At the RPBE on rescaled r²SCAN geometries level, an added sulfur atom in amorphous Ti$_{37}$Al$_{27}$C$_{36}$ (in one cell, at the most stable site, with nearby atoms Al 2.29, Ti 2.32, Ti 2.42, Ti 2.48, Ti 2.52, Ti 2.84 Å away, without zero-point energy) (remark: not checked against measurements; the glass itself settled at a site, which makes this unsure; a most stable site has a host atom moved to another place, and a lower one may have been missed; a learned potential made the glass) shows a solution energy at the most stable site (per atom, from triplet S2 gas) of -1.66 eV.
According to PBEsol on rescaled r²SCAN geometries, an added hydrogen atom in amorphous Ta$_4$N (one simulated sample, most stable site, local environment of Ta at 1.96, 2.00, 2.05 and 2.06 Å, neglecting zero-point motion) (remark: not checked against measurements; a learned potential made the glass) has a solution energy at the most stable site (per atom, from H2 gas) of -0.71 eV.
According to r2SCAN meta-GGA, an extra S atom in amorphous W2N (in one cell, at the most stable site, with nearby atoms W 2.35, W 2.37, W 2.47, W 2.49, W 2.53, N 2.62, N 2.66 Å away, without zero-point energy) (remark: not checked against measurements; a site's energy may be too low, if the glass itself settled; a cell of the glass isn't fully settled; a most stable site has a host atom moved to another place, and a lower one may have been missed; a learned potential made the glass) has a solution energy at the most stable site (per atom, from triplet S2 gas) of -1.63 eV.
According to r2SCAN meta-GGA, an added carbon atom in amorphous Ta$_{50}$N$_{32}$O$_{18}$ (single cell, most stable site, Ta neighbors at 2.18, 2.19, 2.21, 2.27, 2.27, 2.35 Å, ZPE not included) (remark: not checked against measurements; a cell of the glass isn't fully settled; a most stable site has a host atom moved to another place, and a lower one may have been missed; a learned potential made the glass) has a solution energy at the most stable site (per atom, from diamond) of -1.27 eV.
At the r2SCAN meta-GGA level, an added chlorine atom in amorphous TiSi (single periodic cell, energetically preferred site, surrounded by Ti at 2.40, 2.43, 2.44, 2.51, 2.70 Å, static energies without ZPE) (remark: not checked against measurements; a site's energy may be too low, if the glass itself settled; a most stable site has a host atom moved to another place, and a lower one may have been missed; a learned potential made the glass) shows a solution energy at the most stable site (per atom, from Cl2 gas) of -0.45 eV.
At the PBEsol on rescaled r²SCAN geometries level, an added sulfur atom in amorphous TiSi (single cell, most stable site, Ti neighbors at 2.39, 2.41, 2.45, 2.46, 2.46, 2.48 Å, ZPE not included) (remark: not checked against measurements; a site's energy may be too low, if the glass itself settled; a most stable site has a host atom moved to another place, and a lower one may have been missed; a learned potential made the glass) shows a solution energy at the most stable site (per atom, from triplet S2 gas) of -2.57 eV.
According to r2SCAN meta-GGA, an added nitrogen atom in amorphous Ru$_{80}$P$_{20}$ (averaged over structural models, ZPE neglected) (remark: not checked against measurements; a learned potential made the glass) has a solution energy at the most stable site (per atom, from N2 gas) of 0.42 eV.
At the RPBE on rescaled r²SCAN geometries level, an extra O atom in amorphous Ti42C17N41 (in one cell, at the most stable site, with nearby atoms Ti 1.98, Ti 2.10, Ti 2.13, Ti 2.14 Å away, without zero-point energy) (remark: not checked against measurements; a most stable site has a host atom moved to another place, and a lower one may have been missed; a learned potential made the glass) shows a solution energy at the most stable site (per atom, from triplet O2 gas) of -3.64 eV.
According to RPBE on rescaled r²SCAN geometries, an added fluorine atom in amorphous Ru$_{37}$Ta$_{37}$N$_{26}$ (averaged over structural models, ZPE neglected) (remark: not checked against measurements; a most stable site has a host atom moved to another place, and a lower one may have been missed; a learned potential made the glass) has a solution energy at the most stable site (per atom, from F2 gas) of -2.72 eV.